DFT results

Calculations on Pt2Zn in I4/mmm with r²SCAN yield a mean Bader basin volume (Pt) of 16.9 Å³ and a mean Bader basin volume (Zn) of 9.8 Å³.
With r²SCAN, we obtain for YPd4P2 in Cmmm a mean Bader basin volume (Y) of 14.2 Å³, a mean Bader basin volume (Pd) of 16.8 Å³ and a mean Bader basin volume (P) of 15.2 Å³.
With r²SCAN+U, we obtain for CaCu2GaF8 in C2/m a mean Bader basin volume (Ca) of 12.0 Å³, a mean Bader basin volume (Cu) of 10.9 Å³, a mean Bader basin volume (Ga) of 6.5 Å³ and a mean Bader basin volume (F) of 14.1 Å³.
With r²SCAN, we obtain for NaAgF4 in I4/mcm a mean Bader basin volume (Na) of 8.0 Å³, a mean Bader basin volume (Ag) of 13.8 Å³ and a mean Bader basin volume (F) of 14.2 Å³.